Computed values

Ba$_{2}$AgAuAs$_{2}$ [P$\bar{6}$m2] was studied in r²SCAN, where its a-axis length equals 4.598 angstrom and its unit cell dimension c equals 9.071 angstrom.
HfNbMn2 [P4/mmm] was studied in PBEsol+DMFT, where its largest local d moment surviving at long times in the paramagnet equals 0.334 μB and its max. instantaneous d moment equals 1.895 μB.
Mg4B15Ge [Cm] (middle pair) was studied in GGA-PBEsol (remark: doubtful), where its pair association energy (negative favors association) equals -0.862 eV.
Within HSE, a PdAuBi$_{6}$(11$\bar{2}$0) slab [R$\bar{3}$] (3.5 Å slab) is found to have a calculated band-gap energy of 0.0 eV.
The Lu$_{\mathrm{Sc}}$ defect (15-fold site) in Sc$_{5}$Si$_{3}$ [P6$_{3}$/mcm] (substitution level 1/30) was studied in GGA-PBEsol, where its D(E) averaged from about 0.4 eV below to about 0.4 eV above E$_{F}$ equals 0.694 states/eV per atom.
Hf$_{2}$MnB$_{2}$ [P4/mbm] was studied in r²SCAN, where its bulk modulus B$_{0}$ equals 216 GPa.
a Ca$_{3}$Ni$_{2}$Ga$_{4}$(010) slab [C2/m] (8.6 Å slab) was studied in DFT-LDA (remark: doubtful: it includes the strain energy of another functional's geometry), where its E$_{surf}$ equals 1.2 J/m2.
CaTaIr [P4/nmm] was studied in r²SCAN, where its mean atomic volume equals 24 Å³ per atom.
Within DD-r2SCANH, Pb substituting for In in InNbO4 [C2/m] (1 in 6) is found to have a calculated electronic gap between occupied and empty levels of 2.071 eV, a total spin magnetic moment of the cell of 1 μB and a maximum spin magnetic moment on a single atom of 0.205 μB.
Within r²SCAN, the neutral S$_{\mathrm{i}}$ defect in mercury indium sulfide [I4$_{1}$/amd] (28 atoms/cell) is found to have a maximum atomic displacement in the host lattice of 1.192 angstrom.
Within r²SCAN, the (010) surface of YScGe2 [Pmc21] (11.1 Å film) is found to have a calculated band-gap energy of 0.0 eV.
Within BEEF-vdW, a LaBiO$_{2}$Te(100) slab [I4mm] (8.1 Å slab) is found to have a CBM depth below vacuum of 2.7 eV.
Within HSE, the (10-10) surface of Eu2PBr [R-3m] (6.1 Å film) is found to have a net spin moment of 3.5 μ_B/atom.
The neutral H$_{\mathrm{i}}$ defect in CaCuSb [P6$_{3}$/mmc] (24 atoms per supercell, pure elements as reference) was studied in mBEEF (remark: doubtful: it includes the strain energy of another functional's geometry), where its defect formation enthalpy ΔH$_{f}$ equals 0.5 eV.
The Ga$_{\mathrm{In}}$ defect (site 1 of 2) in In$_{2}$Al$_{4}$N$_{5}$As [P3m1] (substitution level 1/6) was studied in r²SCAN, where its a-axis length equals 3.345 angstrom, its unit cell dimension c equals 16.80 angstrom, its average distance from the dopant site to its 4 nearest neighbors equals 1.955 angstrom and its change in cell volume per atom equals -1.916 %.
Al substituting for Zn in Sc3Cu2Zn3 [P-62m] (1 in 9) was studied in vdW-DF-C09 (remark: doubtful: it includes the strain energy of another functional's geometry), where its ΔE$_{sub}$ equals -0.4 eV.
a TiV$_{2}$Mo(110) slab [F$\bar{4}$3m] (6.5 Å slab) was studied in HSEsol+SOC, where its D(E) averaged from about 0.2 eV below to about 0.2 eV above E$_{F}$ equals 0.890 states/eV per atom.
The (11-20) surface of Ta4Al2CN [P-3m1] (7.5 Å film) was studied in r2SCAN+SOC (remark: doubtful: it includes the strain energy of another functional's geometry), where its E$_{surf}$ equals 2.7 J/m2.
Within HSE03, Ba$_{2}$YPdO$_{6}$ [Fm$\bar{3}$m] is found to have a D(E) averaged from about 0.4 eV below to about 0.4 eV above E$_{F}$ of 0.760 states/eV per atom.
Within HSE, the neutral Vac$_{\mathrm{Mo}}$ defect in MoPd$_{6}$Zn [P4/mmm] (32 atoms per supercell, pure elements as reference) (remark: doubtful: it includes the strain energy of another functional's geometry) is found to have a defect formation enthalpy ΔH$_{f}$ of 1.3 eV.
Within vdW-DF3-opt1, Zr$_{3}$Ni$_{4}$Si$_{2}$ [P$\bar{6}$2m] is found to have a D(E) averaged from about 0.2 eV below to about 0.2 eV above E$_{F}$ of 0.902 states/eV per atom.
Within HSE03, a Hg$_{3}$STe$_{2}$(100) slab [Cmc2$_{1}$] (13.4 Å slab) is found to have a CBM depth below vacuum of 4.5 eV.
The (010) surface of SrInSn4 [Immm] (10.5 Å film) was studied in HSE (remark: doubtful: it includes the strain energy of another functional's geometry), where its E$_{surf}$ equals 0.6 J/m2.
Within HSE, the Al$_{\mathrm{Si}}$ defect (site 1 of 3) in Co$_{2}$MoSi$_{3}$ [R3m] (substitution level 1/12) (remark: doubtful: it includes the strain energy of another functional's geometry) is found to have a ΔE$_{sub}$ of 0.6 eV.